Computed values

compound & space group & theory & remark & result \\
\hline
cubic Er1 Pd1 Sb1 & F4̄3m & PBE & - & formation energy -1.1 eV per atom \\
monoclinic Li3 Ni2 O5 & C2 & r2SCAN+U & - & density 4.47 g/cm³; energy above competing phases 28 meV/atom \\
monoclinic La2 Pd1 Se4 & P2₁/c & r2SCAN+rVV10 & - & net magnetic moment 0.0 μB per atom \\
orthorhombic Au1 Li1 Mg1 & Pnma & r2SCAN & - & net magnetic moment 0.0 μB per atom \\
orthorhombic C1 Li2 O3 & Cmc2₁ & PBE0 & - & net magnetic moment 0.0 μB per atom \\
rhombohedral F6 Mn1 Si1 & R3̄ & r2SCAN+U & the magnetic order is undecided & largest atomic moment 4.30 μB; magnetisation 0.00 T; lead of parallel spins over the best other order 0.0 meV per magnetic atom \\
tetragonal Cr1 O6 Pt2 & P4₂/mnm & r2SCAN+U & - & shear modulus 92 GPa; Young's modulus 247 GPa \\
hexagonal Au4 Th1 U1 & P6/mmm & r2SCAN & - & formation energy -0.6 eV per atom \\